Calculated properties

crystal & symmetry & system & method & remark & result \\
\hline
CaZn2GaAl & Imm2 & (100) surface, 8.1 Å film & r2SCAN & - & average nearest-neighbor distance 2.635 Å; slab thickness d between the centres of the outermost atoms 6.441 Å; closest atom–atom distance 2.455 Å \\
CaMg6Y & P4/mmm & neutral Y-on-Ca antisite, 32-atom cell, from the pure elements & r2SCAN-L & doubtful: it includes the strain energy of another functional's geometry & formation energy E$_f$ -0.1 eV \\
tetragonal RhCu$_4$Zn$_5$ & P4/mmm & - & BEEF-vdW & - & density of states within about 0.2 eV of the Fermi energy 0.272 states/eV per atom \\
hexagonal FrZnBi & P-6m2 & (11-20) surface, 7.0 Å film & HSE06 & doubtful: it includes the strain energy of another functional's geometry & surface energy per unit area 0.2 J m-2 \\
Cd3Zn2S2Te3 & Imm2 & neutral Cd interstitial, 30-atom cell & PBEsol & - & calculated gap between the highest occupied and lowest unoccupied levels 0.000 eV \\
In & P63/m & Pb substituting for In (8-fold site), 1 in 24 & r2SCAN & doubtful: the cells may differ in a second way, such as a distortion that only some of them made, so their differences needn't come from the stated change & density of states within about 0.4 eV of the Fermi energy 0.433 states/eV per atom \\
orthorhombic TiSiGe & Fdd2 & (010) surface, 8.6 Å film & PBEsol & - & surface energy per unit area 2.0 J m-2 \\
CoAl2Si2 & C2/m & (010) surface, 7.3 Å film & HISS & - & WF 4.9 eV \\
Pb2Ti4O9ClF & Cm & - & SevenNet-0 (machine-learned potential) & - & elastic Debye temperature θ$_D$ 343.6 K \\
orthorhombic Ni$_3$Fe$_2$Cu$_3$ & Cmmm & - & PBEsol+SOC & - & net magnetization 1.0 Bohr magnetons per atom \\
tetragonal V$_2$CoRu & P4/mmm & - & PBEsol+DMFT & - & largest long-lived d-shell local moment in the paramagnetic state 0.996 μB; maximum equal-time d-shell moment 1.919 μB \\
Zr2MoSi6 & C222 & - & PBEsol & - & average volume per atom 15 Å^3/atom \\
tetragonal Ag$_2$Al & P4/nmm & (100) surface, 8.6 Å film & r2SCAN & - & calculated bandgap 0.0 eV \\
W3Mo3Al2 & R32 & (10-10) surface, 8.1 Å film & HISS & - & density of states within about 0.2 eV of the Fermi energy 0.448 states/eV per atom \\
monoclinic Sr$_2$InNbO$_6$ & P2$_1$/c & (010) surface, 5.8 Å film & HISS & doubtful: it includes the strain energy of another functional's geometry & surface energy per unit area 1.1 J m-2 \\
rhombohedral ZrTi$_3$Te$_8$ & R-3m & freestanding sheet, 1 layer & LDA & - & WF 5.1 eV \\
monoclinic LiMgFeO$_3$ & C2 & - & r2SCAN+rVV10 & - & largest local spin magnetic moment μ$_{spin}$ 3.993 μB \\
cubic Be$_3$HgTe$_4$ & P-43m & - & WC & - & VRH Poisson's ratio 0.284; speed of sound (longitudinal, polycrystalline) 3.888 km s⁻¹; transverse sound velocity v$_t$ of the polycrystalline aggregate 2.134 km s⁻¹; elastic Debye temperature θ$_D$ 242.2 K \\
rhombohedral Pt$_3$Te$_2$Se & R32 & - & mBEEF & - & formation energy from the elements -0.2 eV atom⁻¹ \\
cubic CrRh$_7$ & Fm-3m & neutral Cr vacancy defect, 32-atom cell, Rh-rich & r2SCAN+rVV10 & doubtful & formation energy E$_f$ 1.4 eV \\
MgAg2SiTe2S2 & C2 & - & HSE06 & - & CBM effective mass 0.20 m_0 \\
tetragonal Ru$_2$GeSn & P4/mmm & neutral Sn-on-Ge antisite, 32-atom cell & HSE06 & - & density of states within about 0.4 eV of the Fermi energy 0.167 states/eV per atom \\
monoclinic ScIn$_2$Al$_2$N$_5$ & Cm & neutral Al vacancy defect (site 2 of 2), 30-atom cell, from the pure elements & PBEsol & doubtful & formation energy E$_f$ 7.0 eV \\
hexagonal CaCuSb & P6$_3$/mmc & Te substituting for Sb, 1 in 8 & HSE06 & doubtful: it includes the strain energy of another functional's geometry & substitutional energy 0.2 eV \\
AgBrCl & - & neutral Cl vacancy defect in a sheet, 36-atom cell & HSE06 & doubtful: the run may have ended in a false, metastable or unconverged electronic or spin state & density of states within about 0.4 eV of the Fermi energy 0.646 states/eV per atom \\
orthorhombic HfCoAs & Pnma & (100) surface, 9.6 Å film & r2SCAN & - & calculated bandgap 0.0 eV \\
tetragonal WCr$_4$ & I4/m & (110) surface, 13.7 Å film & r2SCAN & - & density of states within about 0.2 eV of the Fermi energy 0.683 states/eV per atom \\
V4CrW & P2/m & - & optB88-vdW & - & density of states within about 0.4 eV of the Fermi energy 1.234 states/eV per atom \\
infinite-layer CaCuO$_2$ & - & Si substituting for Cu, 1 in 8 & HSE06 & - & density of states within about 0.4 eV of the Fermi energy 0.158 states/eV per atom \\
tetragonal InGaSbAlAs$_4$ & I-4 & - & PBEsol+D3(BJ) & - & calculated bandgap 0.0 eV \\
rhombohedral Sn$_5$Si$_2$Ge$_7$ & R3m & neutral H interstitial, 42-atom cell, from the pure elements & LDA & doubtful: it includes the strain energy of another functional's geometry & formation energy E$_f$ 1.2 eV \\
tetragonal La$_{12}$AgAl$_3$ & P4/mmm & Cd substituting for Al (site 2 of 2), 1 in 6 & PBEsol & - & substitutional energy 0.3 eV \\